| formula | space group | theory | remark | result |
|---|---|---|---|---|
| monoclinic NaHfZrN₃ | C2/m | PBEsol | - | total (electronic + ionic) dielectric constant 34.0 |
| triclinic ordered Si₁.₅Ge₀.₅N₂O | P1 | r2SCAN+D3(BJ)-ATM | - | calculated bandgap energy 4.82 eV |
| AgHg2BSe4 | I-4 | LDA | - | elastic tensor component C44 24.56 GPa; Poisson's ratio from the Hill-averaged bulk and shear moduli 0.373; polycrystalline longitudinal sound velocity 3.560 km/s; shear sound speed (polycrystalline) 1.603 km/s; θD^el 189.4 K |
| YSc3S6 | Cm | r2SCAN+D3(BJ) | - | mass density 3.095 g/cc; average nearest-neighbour interatomic distance 2.533 Å; lattice parameter along the a axis 19.10 Å; lattice parameter b 3.789 Å; unit-cell parameter c 6.570 Å; lattice angle β of the conventional cell 110.1 deg |
| rhombohedral ZnMn₄S₂Te₃ | R3m | PET-OMat-S (machine-learned potential) | - | VRH shear modulus G 13.66 GPa; Young's modulus (Voigt–Reuss–Hill average) 36.52 GPa; elastic tensor component C11 58.62 GPa; elastic tensor component C12 26.80 GPa; elastic tensor component C13 23.89 GPa; elastic tensor component C33 69.28 GPa |
| tetragonal CaSn₂Bi | P4/mmm | MACE-MPA-0 (machine-learned potential) | without LO-TO splitting | highest Γ-point phonon frequency 147 cm^-1 |
| rhombohedral La₂PtAl₃ | R3̄m | optB88-vdW | - | volume 21.7 Å3/atom |
| WMoSi4 | P4/nmm | PBEsol | - | heat of formation -0.53 eV atom⁻¹ |